Computed values

## NiCr₂GeO₆ (R3, no. 146)
r2SCAN+U results
incompressibility: 228 GPa

## KGaO2 (P212121)
GGA-PBEsol results
thermal pressure coefficient at room temperature (PBEsol): 3.05 MPa/K